rVV10 predicts that Pb2H7NS (Cc) has a heat of formation of -0.1 eV per atom.

DFT (LDA) gives Au2BaP2 (I4/mmm, no. 139) (remark: doubtful: it includes the strain energy of another functional's geometry) a heat of formation of -0.5 eV per atom.

DFT (r2SCAN) predicts that MoHf2SiC4 (P3m1, no. 156) (P3m1 order with 10% unlike pairs) has a heat of formation of -0.1 eV per atom.

BEEF-vdW predicts that WTa3Si2C6 (P3m1, no. 156) has a heat of formation of 0.1 eV per atom.